First-principles data

rev-vdW-DF2 gives the reaction Al(N(CH3)2)(iPr-amd)* → Al(iPr-amd)* + N(CH3)2* on Al/Co-terminated CoAl(110) (iPr-amd: N,N'-diisopropylacetamidinate) (remark: this method puts whole depositions too far uphill) an energy of reaction with all species adsorbed separately of 0.11 eV.
DFT (r2SCAN) predicts that Al incorporated on the Zn sublattice in zincblende zinc selenide (F-43m) (charge +1, Td symmetry, local vibrational mode: the only one, 3-fold degenerate) has a harmonic vibrational wavenumber of 352 cm^-1 and a harmonic vibrational frequency (64-site supercell, single k-point) of 352 cm^-1.
RPBE gives near-interface Si dangling bond (back bonds: 2 N, 1 O) in Si2N2O on Si(001) (3.4 Å into the amorphous Si2N2O from interface 2, total charge 0, reaction: Si-F + H2O → Si-OH + HF) (remark: one path at one site in one model; the end differs between HSE06 and r2SCAN; no saddle lies above both ends; not checked against measurements) a reverse barrier of 0.00 eV.
HSE06+rVV10 on r2SCAN+rVV10 geometries gives one Ni atom on free-standing pristine monolayer 1H-MoSe2 (remark: not checked against measurements) a permeation barrier across the sheet, referenced to the landing site of 1.38 eV.
DFT (r2SCAN) predicts that iridium (Fm-3m) (remark: not checked against measurements) has a bulk ballistic conductance per unit area along [011] at 300 K of 2.01 ×10¹⁵ S/m².
HSE06 on r2SCAN geometries gives an O atom (bonded to 2 In and 2 Zn at 1.94 to 2.33 Å) in amorphous In-Zn oxide (In:Zn = 2:1) (defect-free, quenched sample 1) (remark: such values missed their lab check; a learned potential made the glass) a ¹⁷O quadrupole coupling C_Q (eQV_zz/h) of 2.70 MHz.
transition-state theory on r2SCAN+rVV10 predicts that the ligand transfer F* + Ga(CH3)3 → CH3* + GaF(CH3)2, which hands CH3 to a top Hf atom (originally bonded to 5 F and 3 O) on F-terminated m-HfO2(-111) (18.3 F nm⁻²) (simulation cell with a 1.31 nm² cross-section parallel to the surface) (remark: this method missed its lab check on barriers; a lower path may exist; the products lie above the transition state; the starting site has a lower form; the surface is metastable, as it has a lower form) has a log10 of the reaction rate per free site (s⁻¹) from the gas at 1 Torr and 150 °C of -2.6, a log10 of the reaction rate per free site (s⁻¹) from the gas at 1 Torr and 250 °C of -2.3, a log10 of the reaction rate per free site (s⁻¹) from the gas at 1 Torr and 350 °C of -2.0, a log10 of the rate constant (s⁻¹) from the adsorbed state at 150 °C of 3.1, a log10 of the rate constant (s⁻¹) from the adsorbed state at 250 °C of 4.6 and a log10 of the rate constant (s⁻¹) from the adsorbed state at 350 °C of 5.6.
DFT (LDA) gives perovskite SrTiO3 with 3 Hf for Ti in 8 formula units (one quasi-random cell, stress-free, space group P1, pseudocubic axes a ≤ b ≤ c) (remark: not checked against measurements) an a-axis length of 3.916 Å, a lattice constant b of 3.918 Å, a c lattice parameter of 3.944 Å, a Vf.u. of 60.51 Å^3, a mean interoctahedral B–X–B bond angle of 164.0 deg and a maximum deviation of the cell angles from 90° of 0.2 deg.
transition-state theory on rev-vdW-DF2//r2SCAN+rVV10 gives the reaction N-H* + Hf(MeCp)2Me2 → N-Hf(MeCp)2Me* + CH4 (Hf(MeCp)2Me2 = dimethylbis(methylcyclopentadienyl)hafnium) at a full inhibitor layer of acetic acid (bound by AcOH + NH2* → C2H3O2* + NH3; 4.3 per nm²), less one molecule per cell, on amorphous Si3N4 surface with 4.3 NH2 nm⁻² and 4.3 NH nm⁻² (10 Pa gas pressure, 1.16 nm² cell) (remark: not checked against measurements; crowded by its periodic images; its edge-sharing tetrahedra may be unusually reactive; one patch of a glass that a learned potential made; the slab has a lower form; with estimated vibrations) a log10 of the net rate per site in s⁻¹ at 150 °C, for this reaction in the absence of competing ones of -15.2, a log10 of the net rate per site in s⁻¹ at 250 °C, for this reaction in the absence of competing ones of -12.8 and a log10 of the net rate per site in s⁻¹ at 350 °C, for this reaction in the absence of competing ones of -11.2.
hybrid DFT (HSE06) gives an O vacancy (charge +1; the missing O was bonded to 1 In and 2 Ga; nearest metals Ga at 1.7 Å, In at 2.2 Å, Ga at 2.7 Å, In at 3.4 Å and Ga at 3.4 Å) in a-InGaZnO (In:Ga:Zn = 1:4:1) (remark: not checked against measurements; a learned potential made the glass) an energy of charge state q minus the mean energy of states q−1 and q+1 (q is never stable when positive) of 0.68 eV.
hybrid DFT (HSE06) predicts that the C self-interstitial in 4H-silicon carbide (4H polytype, charge +1, spin 1/2, about C1 symmetry, nucleus: C with 1 C at 1.31 Å and 2 Si at 1.82 to 1.83 Å, part of the defect and with the most spin) has a smallest-magnitude principal value of the ¹³C hyperfine tensor of -12.8 MHz, a ¹³C hyperfine principal value A2 (intermediate in magnitude) of -17.7 MHz, a principal ¹³C hyperfine coupling constant of largest magnitude of 123 MHz and a core-polarization contribution to the ¹³C isotropic hyperfine coupling constant of -50.8 MHz.
scalar-relativistic CCSD(T) gives a neutral Be atom interacting with a neutral Pb atom in vacuum (ΔE = E_pair − ΣE_atom, lowest electronic state identified) (remark: not checked against measurements; lacks spin-orbit coupling, which matters here; less sure, as one determinant describes the pair poorly) an interatomic potential at 2.2 Å of -0.677 eV.
transition-state theory on optB88-vdW//r2SCAN+rVV10 predicts that MoCl5 adsorbed on a full inhibitor layer of CF3COOH (bound by CF3COOH + OH* → C2O2F3* + H2O; 3.4 per nm²), less one molecule per cell, on amorphous SiO2 with 4.1 OH/nm² (10 Pa gas pressure, 1.45 nm² cell) (remark: not checked against measurements; one patch of a glass that a learned potential made; the slab has a lower form; with estimated vibrations) has a lg θeq for molecular adsorption at 400 °C, with no reactions considered of -6.9.
r2SCAN+rVV10//rev-vdW-DF2 gives the reaction Ru(CH2CHCHCH2)(PhEt)* + O* → Ru(CH2CHCCH2)(PhEt)* + OH* on Ru(10-15) (PhEt: ethylbenzene) (remark: the same calculation in rev-vdW-DF2 missed its lab check) an activation energy Ea (reference: reactants adsorbed separately) of 2.26 eV.
DFT (r2SCAN) gives an H atom (neighbours In at 1.84 Å (which has 5 O), In at 2.20 Å (3 O); nearest O at 2.62 and 2.73 Å) at an O vacancy holding two H (charge 0; as two H on metals; the missing O was bonded to 4 In; nearest metals In at 2.0 Å, In at 2.1 Å, In at 2.9 Å, In at 3.2 Å and In at 3.6 Å) in amorphous In2O3 (remark: such values missed their lab check, which had only other elements; a learned potential made the glass; the structure isn't a minimum in HSE06) a ²H quadrupole coupling C_Q (eQV_zz/h) of 0.045 MHz and an asymmetry parameter of the nuclear quadrupole interaction of 0.26.
hybrid DFT (HSE06) gives F incorporated on the O sublattice in alpha-quartz germania (most stable configuration of each charge state) (remark: not checked against measurements) a lowest principal value of the elastic dipole tensor for q = -1, EF = E_VBM (positive = expansive) of -4.2 eV, a middle eigenvalue of the elastic dipole tensor, charge state -1, EF at the valence band maximum (positive for lattice expansion) of 0.0 eV and a highest principal component of the elastic dipole tensor, P_max (charge state -1, Fermi level at the valence band maximum, positive for expansion of the host) of 3.0 eV.
rev-vdW-DF2 predicts that the BH2Cl adsorbate on Cu(111) (remark: this method missed its lab check on binding energies) has a harmonic Gibbs free energy of adsorption at 10 Pa and 200 °C of 0.21 eV, a harmonic Gibbs free energy of adsorption at 10 Pa and 300 °C of 0.46 eV and a harmonic Gibbs free energy of adsorption at 10 Pa and 400 °C of 0.70 eV.
rev-vdW-DF2//r2SCAN+rVV10 gives the reaction Ru(dmpd)2 → C14H21Ru* + H* (by C-H scission; Ru(dmpd)2 = bis(2,4-dimethylpentadienyl)ruthenium) on bare Mo(110) (1.12 nm² cell) (remark: not checked against measurements) a ΔE, separated reactants → adsorbed products, annealed surface of -5.50 eV.
r2SCAN-D4//ωB97X-D3(BJ) gives the gas-phase dissociative ionization e⁻ + SnOBr2 → SnBr2⁺ + O + 2 e⁻ (remark: not checked against measurements) a thermochemical reaction threshold ΔE(0 K) of 11.91 eV.
transition-state theory with Eckart tunneling on ωB97M-V//ωB97X-D3(BJ) predicts that the metathesis reaction SiHCl3 + Zn(C2H5)2 → SiHCl2CH2CH3 + Zn(C2H5)Cl in the gas phase (remark: not checked against measurements) has a log10 of the per-collision reaction probability at 100 °C in the high-pressure limit of -15.9, a log10 of the per-collision reaction probability at 200 °C in the high-pressure limit of -13.9, a log10 of the per-collision reaction probability at 300 °C in the high-pressure limit of -12.5 and a log10 of the per-collision reaction probability at 400 °C in the high-pressure limit of -11.6.
HSE06-D3(BJ)//r2SCAN+rVV10 predicts that fluorinated α-Al2O3(0001), with 10.2 F per nm² (in a rebuilt form of the surface, 1.37 nm² cell) (remark: the starting site has a lower form; the surface has many rebuilt forms, and lower ones may exist) has an E_HOMO of the slab (vs. vacuum level) of -10.26 eV and an E_CBM − E_vac of the slab of -3.06 eV.
ωB97M-V//ωB97X-D3(BJ) predicts that the gas-phase dissociation Ta(O)H⁺ → TaH + O⁺ (remark: not checked against measurements; includes a large, rough spin-orbit shift; a ground state's spin is unsure) has a D(0 K) of 13.85 eV.
ωB97M-V//ωB97X-D3(BJ) predicts that the gas-phase dissociative ionization e⁻ + Zr(MeCp)2 → Zr(MeCp)⁺ + MeCp + 2 e⁻ (remark: not checked against measurements) has a thermochemical reaction threshold ΔE(0 K) of 10.12 eV.
r2SCAN-D4//ωB97X-D3(BJ) gives the gas-phase dissociative electron attachment e⁻ + GaMe2(vinyl) → GaMe2⁻ + C2H3 (remark: not checked against measurements) a thermochemical reaction threshold ΔE(0 K) of 2.46 eV.
ωB97X-D3(BJ) predicts that gaseous Co(NMe2)⁺ (quartet, cation of: (dimethylamido)cobalt) has a net Hirshfeld charge on the Co atom of 0.71 e, a sum of Hirshfeld atomic charges in the dimethylamido ligand of 0.29 e, a spin population (Hirshfeld) of the cobalt atom of 2.25 and a Hirshfeld α − β electron population of the N(CH₃)₂ fragment of 0.75.
PBEsol on r2SCAN+rVV10 geometries gives a short-circuited capacitor of tetragonal P4mm PbTiO3(001) with Ir-terminated IrAl(001) electrodes (16 cation planes thick, ending in TiO2 below and PbO above, CsCl-type IrAl strained to fit the film, abrupt single-domain model) (remark: not checked against measurements; the electrode is strained by up to 8.3%; carriers spilled into the film in r2SCAN+rVV10, so barriers and fields reflect a pinned band edge, not the interface) a change in mean electron barrier of both interfaces on polarization reversal (Pup − P_down) of 0.45 eV.
DFT (r2SCAN) gives a Zn atom (bonded to 4 O; 3.31 Å from the defect) at an O vacancy holding two H (charge 0; as two H on metals; the missing O was bonded to 1 Ga and 2 Zn; nearest metals Zn at 1.8 Å, Zn at 1.9 Å, Ga at 2.4 Å, Zn at 3.3 Å and Ga at 3.3 Å) in amorphous In-Ga-Zn oxide (In:Ga:Zn = 1:1:4) (remark: such values missed their lab check; a learned potential made the glass) a ⁶⁷Zn quadrupole coupling C_Q (eQV_zz/h) of 16.4 MHz and an asymmetry parameter of the nuclear quadrupole interaction of 0.79.
DFT (r2SCAN) predicts that the bcc Mo(110) / 7 atomic planes of N-terminated rock-salt TiN(111) / fcc Cu(111) junction (layers named in order from the bottom, domain matching 10:9:12 in surface cells, strain within 1.9%, close-packed rows offset in azimuth by 0° then 29° relative to the preceding layer) (remark: an idealized interface) has a Q_Bader/A of the lower Mo of 10.0 e/nm², a net Bader charge of the TiN normalised by interface area of -14.5 e/nm² and a net charge per unit area of the top Cu from Bader analysis of 4.5 e/nm².
B2GP-PLYP-D3(BJ)//ωB97X-D3(BJ) predicts that the gas-phase DEA pathway from B(SiH3)2 to the fragment anion SiH3⁻ and its neutral counterpart B(SiH3) (remark: not checked against measurements; a structure keeps a stray imaginary mode) has a thermochemical reaction threshold ΔE(0 K) of 2.13 eV.
ωB97M-V/SMD//B3LYP-D4 predicts that the intermediate in the aqueous cleavage of the Si-C bond of Si(OH)3-CH(SiH3)2 (a cluster model of SiC or SiCO) by HF2⁻ (3 further explicit waters, etchant at 1 mol/L, associative path; at this point: adduct) has a Wiberg bond order (WBO) of the silicon–carbon bond to the leaving group of 0.72, a net atomic charge of the silicon centre from intrinsic atomic orbitals of 1.80 e, an IAO charge on the leaving C of -1.28 e and a Wiberg bond index of the newly formed Si–F bond of 0.44.
B2GP-PLYP-D3(BJ)//ωB97X-D3(BJ) predicts that the gas-phase dissociative ionization e⁻ + Al(SiH3)Cl2 → AlCl2⁺ + SiH3 + 2 e⁻ (remark: not checked against measurements) has a thermochemical reaction threshold ΔE(0 K) of 10.79 eV.
LAK + a Boltzmann-Landauer line model gives a polycrystalline silver (fcc) interconnect line with a 1 nm insulating liner (trench twice as deep as wide, 295 K, diffuse walls, grain length a third of the conductor's width) (remark: not checked against measurements; some of the line model's inputs missed their lab checks; the grain boundaries' resistance may not be converged; the grain boundaries' resistance may depend on the cell) a line resistance per unit length at 12 nm trench width of 578 Ω/μm.